Formula	System	Functional	Remark	Impurity segregation energy with respect to the substitutional position in bulk Mo (negative = attractive) [eV]
solute Mn at a Σ = 3 (110) twist boundary in BCC Mo	solute at the Mo site with the most free volume, 1 atom per 0.84 nm²	r2SCAN	this method missed its lab check	0.02